Computed values

Task: estimate the r2SCAN+SOC result for a (101)-oriented BaRuP surface in P4/nmm, no. 129 (14.9-Å-thick slab) (remark: doubtful: it includes the strain energy of another functional's geometry).
Answer: γ_surf 0.93 J/m2